HSE06 on r2SCAN geometries run on amorphous InGaZnO₄ quenched at 3 K/ps, Ga atom (bonded to 4 O; 2.59 Å from the defect) at interstitial H (charge -1; as a hydroxyl; nearest metals Zn at 2.2 Å, In at 2.6 Å, Ga at 2.6 Å, In at 2.7 Å and In at 2.8 Å) (remark: such values missed their lab check; a learned potential made the glass; metals trap two of the electrons, and in HSE06 such forms are almost never as stable as charge +1; includes a lasting rearrangement of the glass) finished: ⁷¹Ga NMR quadrupolar coupling parameter C_Q = 13.9 MHz